According to DFT-r2SCAN, the neutral point defect Si_C in CSi (I-4m2, No. 119) ((001) biaxial strain ε = -1.2%, 32-atom cell, Si-rich limit) (remark: doubtful: it includes the strain energy of another functional's geometry) has an E_f of 3.86 eV. At the SevenNet-0 (machine-learned potential) level, the neutral point defect V_As in AsGa2In2N3 (Pm, No. 6) (32-atom host supercell, chemical potentials taken from the elemental phases) shows an E_f of 1.00 eV. At the DFT-PBEsol level, the neutral point defect O_i in Ge2O6PbSr (P4/mmm, No. 123) (30-atom host supercell, chemical potentials taken from the elemental phases) shows an E_f of 2.16 eV. At the LAK level, a neutral Al-on-Ta antisite in TiTa2NbAl12 (Pmmm) (32-atom cell, from the pure elements) (remark: doubtful: it includes the strain energy of another functional's geometry) shows an E_f of 2.50 eV. According to SevenNet-l3i5 (machine-learned potential), a neutral Be-on-Hf antisite in Be5Hf (P6/mmm) (54-atom cell, Be-rich) has an E_f of 0.14 eV. At the PET-MAD-S 1.6 (machine-learned potential) level, a neutral Se vacancy (site 1 of 4) in TaNbW2Se8 (Pmm2) (24-atom cell, from the pure elements) (remark: doubtful: it includes the strain energy of another functional's geometry) shows an E_f of 2.83 eV. At the DFT-PBE level, the neutral point defect V_Ba (6-fold site) in Ba3MoO8Ti (R3m, No. 160) (26-atom host supercell, chemical potentials taken from the elemental phases) (remark: doubtful: it includes the strain energy of another functional's geometry) shows an E_f of 9.45 eV. According to r²SCAN+D3(BJ)-ATM, a neutral Al vacancy in beta1-Cu3Al (Fm-3m) (32-atom cell, Al-rich) has an E_f of 2.04 eV. At the PBE+D3(BJ) level, the neutral point defect Se_Mo (site 2 of 3) in Mo2SSe3 (P-6m2, No. 187) (36-atom host supercell, chemical potentials taken from the elemental phases) shows an E_f of 5.07 eV. According to DFT-PBE, the neutral point defect V_Al (site 2 of 2) in AlGaInN3 (P3m1, No. 156) (36-atom host supercell, chemical potentials taken from the elemental phases) has an E_f of 7.96 eV. According to PET-OMat-S (machine-learned potential), a neutral H interstitial in Na2MgZnAs2 (P-4m2) (under -2% of biaxial strain in the (001) plane, 24-atom cell, from the pure elements) has an E_f of 1.14 eV. According to rev-vdW-DF2, the neutral point defect O_i in AlN5Sc4 (R-3m, No. 166) (40-atom host supercell, chemical potentials taken from the elemental phases) (remark: doubtful: it includes the strain energy of another functional's geometry) has an E_f of 0.60 eV. At the rSCAN level, the neutral point defect V_Sn (site 2 of 2) in Se2Sn3Te (Immm, No. 71) (30-atom host supercell, chemical potentials taken from the elemental phases) (remark: doubtful: it includes the strain energy of another functional's geometry) shows an E_f of 0.11 eV. At the MACE-MPA-0 (machine-learned potential) level, the neutral point defect Se_S in Hf3S2Se2Si4Zr (Cm, No. 8) (48-atom host supercell, chemical potentials taken from the elemental phases) shows an E_f of 0.45 eV. At the r²SCAN+rVV10 level, the neutral point defect V_Ga in AlGaN3Sc (Imm2, No. 44) (30-atom host supercell, chemical potentials taken from the elemental phases) (remark: doubtful: it includes the strain energy of another functional's geometry) shows an E_f of 5.67 eV. At the DFT (LDA) level, the neutral point defect V_O (next to 3 Al) in AlGaIn2O6 (P-6m2, No. 187) (30-atom host supercell, chemical potentials taken from the elemental phases) shows an E_f of 6.76 eV. According to DFT (LDA), the neutral point defect Y_In in InN3Y2 (I4/mmm, No. 139) (30-atom host supercell, chemical potentials taken from the elemental phases) (remark: doubtful: it includes the strain energy of another functional's geometry) has an E_f of -4.35 eV. According to DFT-PBEsol, the neutral point defect V_O (next to 3 Mg and 3 Zn) in Mg2O3Zn (P-3m1, No. 164) (24-atom host supercell, chemical potentials taken from the elemental phases) has an E_f of 5.28 eV. According to DFT-PBEsol, the neutral point defect S_Se in CdMgSSe (Pmm2, No. 25) (32-atom host supercell, chemical potentials taken from the elemental phases) has an E_f of -0.29 eV. At the DFT-r2SCAN level, the neutral point defect S_Sn (next to 2 S and 4 Se) in a sheet of SSeSn (36-atom host supercell, chemical potentials taken from the elemental phases) (remark: doubtful: it includes the strain energy of another functional's geometry) shows an E_f of 2.95 eV. At the PBE+D3(BJ) level, the neutral point defect Li_i in Al2AsP (P-4m2, No. 115) (64-atom host supercell, chemical potentials taken from the elemental phases) (remark: doubtful: it includes the strain energy of another functional's geometry) shows an E_f of 0.05 eV. At the PET-MAD-S 1.6 (machine-learned potential) level, the neutral point defect V_Ag in AgC2KMo2 (P-6m2, No. 187) (24-atom host supercell, chemical potentials taken from the elemental phases) shows an E_f of 1.36 eV. According to PET-OMAD-S (machine-learned potential), the neutral point defect In_Nb in A15 InNb3 (32-atom host supercell, In-rich regime) has an E_f of 0.08 eV. At the DFT-r2SCAN level, the neutral point defect Ga_i in As3Ga4P (Pmm2, No. 25) (32-atom host supercell, chemical potentials taken from the elemental phases) (remark: doubtful: it includes the strain energy of another functional's geometry) shows an E_f of 3.73 eV. According to MACE-MPA-0 (machine-learned potential), the neutral point defect V_N in delta′-NTi2 (I41/amd, No. 141) (30-atom host supercell, Ti-rich regime) has an E_f of 0.26 eV. According to vdW-DF, a neutral W vacancy (next to 2 Ge and 8 Si) in W3Ge2Si4 (Fmm2) (27-atom cell, from the pure elements) (remark: doubtful: it includes the strain energy of another functional's geometry) has an E_f of 2.22 eV. According to PBE+D3(BJ), the neutral point defect Lu_i in La3LuO6 (Cm, No. 8) (30-atom host supercell, chemical potentials taken from the elemental phases) (remark: doubtful: it includes the strain energy of another functional's geometry) has an E_f of 5.19 eV. According to PET-MAD-S 1.6 (machine-learned potential), the neutral point defect V_Si (site 1 of 5) in GeSi5W3 (Cm, No. 8) (27-atom host supercell, chemical potentials taken from the elemental phases) has an E_f of 1.82 eV. At the DFT-PBE level, the neutral point defect V_P in InP (32-atom host supercell, P-rich regime) shows an E_f of 2.66 eV. At the LAK level, the neutral point defect H_i in H2Lu (I4/mmm, No. 139) ((001) biaxial strain ε = -2%, 24-atom cell, H-rich limit) (remark: doubtful: it includes the strain energy of another functional's geometry) shows an E_f of -0.22 eV. According to PET-OMAD-S (machine-learned potential), the neutral point defect V_Pt in moncheite (PtTe2) (27-atom host supercell, Te-rich regime) has an E_f of 0.75 eV. According to revPBE+D3, the neutral point defect V_Te in BiSbSe2Te (R3m, No. 160) (35-atom host supercell, chemical potentials taken from the elemental phases) (remark: doubtful: it includes the strain energy of another functional's geometry) has an E_f of 1.82 eV.